With optB88-vdW//rev-vdW-DF2, we obtain for the reaction OH* → H* + O* on Mo(110) precovered with 10.7 O per nm² (1.12 nm² cell) (remark: not checked against measurements; the layer rearranges into a lower form than its reference; the layer has a lower arrangement that the search missed) a Δ$_r$E for separately adsorbed species of -0.47 eV.
With rev-vdW-DF2, we obtain for the band of the symmetric Si-H stretch of SiH3 bonded to Ge (one mode per cell) at the reacting site after the step SiH3CH3(g) → SiH3* + CH3* (at neighbouring atoms of two dimers in one row (bare Ge and bare Ge)) on otherwise H-terminated Si(001)-2×1 (2.4 nm² cell) (remark: the product may have lower forms) a harmonic normal-mode frequency of 2127 cm^-1.
With r2SCAN ΔSCF on r2SCAN+rVV10 geometries, we obtain for a surface O atom (bonded to H and 3 Hf; donating an H bond to Cl; 1.1 Å below the adsorbate-free surface's top heavy atom) beside reacted Si(nPr)Cl3 (split into C3H7Cl2Si (on Hf and O) and Cl (on Hf)) on hydroxylated monoclinic HfO2(-111), with 2.3 terminal OH and 2.3 bridging OH per nm² (coverage 0.76 per nm²) (remark: its lab check passed, but had no case like this; other products may be lower) a binding energy E$_b$ of the oxygen 1s level with respect to the vacuum level of the surface without adsorbates (calibrated to one measured line) of 536.89 eV, an O 1s chemical shift referenced to the substrate's own O 1s line of 1.69 eV, an initial-state O 1s chemical shift referenced to the substrate signal of 0.85 eV and a core-hole screening contribution to the O 1s BE shift relative to the substrate signal of 0.84 eV.
With r2SCAN, we obtain for an O atom (bonded to 2 In and 1 Ga; 2.33 Å from the defect) at an O vacancy (charge +2; the missing O was bonded to 2 In and 2 Zn; nearest metals In at 2.4 Å, Zn at 2.4 Å, Zn at 2.5 Å, In at 2.7 Å and Ga at 3.4 Å) in a-InGaZnO$_4$ at a low density of 5.24 g/cm³ (remark: such values missed their lab check; a learned potential made the glass) a C_Q(¹⁷O) of -4.69 MHz and an EFG asymmetry parameter η of 0.82.
Calculations on gaseous MnI(CO)3⁻ (anion of: tricarbonyliodomanganese) with ωB97M-V//ωB97X-D3(BJ) yield a spin multiplicity of the ground state of 2.
With r2SCAN+rVV10//rev-vdW-DF2, we obtain for Al(N(CH3)2)I adsorbed on Al-terminated Al3Ti(110) (remark: the same calculation in rev-vdW-DF2 missed its lab check) a ΔE$_f$ (vs. Al(s), CH$_4$(g), NH$_3$(g), HI(g), H$_2$(g)) of -1.31 eV.
Calculations on the gas-phase dissociative ionization e⁻ + MoOS2 → MoS2⁺ + O + 2 e⁻ with B2GP-PLYP-D3(BJ)//ωB97X-D3(BJ) (remark: not checked against measurements; spin-contaminated) yield a thermodynamic energy threshold E$_{thr}$ at 0 K of 14.64 eV.
Calculations on the reaction NbH$_2$⁺(g, rearranged) → NbH⁺(g) + H(g) with ωB97M-V//ωB97X-D3(BJ) (remark: not checked against measurements) yield a 0 K dissociation energy of 2.66 eV.
Calculations on the reaction aniline → NHPh* + H* (by N-H scission) on bare Ta(110) (1.23 nm² cell) with r2SCAN+rVV10 yield a N–H separation at the saddle point for the bond that breaks of 1.35 Å and a lower bound on the imaginary frequency along the reaction coordinate at the transition state of 1381 cm^-1.
Calculations on a B atom (bonded to 3 N at 1.44 Å; 5.1 Å into the h-BN from the interface) in a stack of h-BN on monolayer MoS2 with r2SCAN ΔSCF on HSE06+D3(BJ) geometries (remark: atoms' shifts narrowly missed their lab check; one small model of the interface) yield a core-level B 1s binding-energy shift (relative to the mean line inside the h-BN) of 0.00 eV.
With HSE06 ΔSCF on r2SCAN geometries, we obtain for substitutional Ga on the Si site paired with substitutional Ge on the Si site (Ga$_\text{Si}$–Ge$_\text{Si}$) in α-quartz O$_2$Si in P3$_2$21 (charge -1, atom: O with 1 Ge at 1.70 Å and 1 Ga at 1.83 Å, 1.7 Å from the defect) (remark: such values missed their lab check) an O 1s core-level shift relative to the perfect crystal of -2.29 eV.
With PBEsol + Boltzmann transport with a constant mean free path, we obtain for BaPdSi$_3$ in I4mm (r2SCAN structure) (remark: the same calculation in r2SCAN missed its lab check) a weak-field ordinary Hall coefficient at 295 K with the magnetic field along the a axis of 0.248 ×10⁻¹⁰ m³/C, a low-field ordinary R$_H$ (295 K, H ∥ c) of 1.17 ×10⁻¹⁰ m³/C and an ordinary Hall coefficient R$_0$ in the weak-field limit at 295 K, averaged over directions (negative for electron-like carriers) of 0.556 ×10⁻¹⁰ m³/C.